Computed values

bimolecular oxidative-addition reaction between PtCl2(CO)(g) and HCl(g) producing PtHCl3(CO)(g) | ωB97X-D3(BJ) | reaction entropy at 298 K and 1 bar -141.0 J/(mol K) | zero-point contribution to the reaction enthalpy 7.2 kJ/mol
amorphous SiO2 with 4.1 Si-CH3 per nm², C atom (in a molecule with no bond to the surface; bonded to O and Co; one of 6 alike) of intact adsorbed dicobalt hexacarbonyl tert-butylacetylene, coverage 0.69 per nm² | r2SCAN+rVV10 (remark: one small patch, and a learned potential made the glass) | bond length C-O 1.14 Å | bond length C-Co 1.78 Å | height above the adsorbate-free surface's top heavy atom 2.3 Å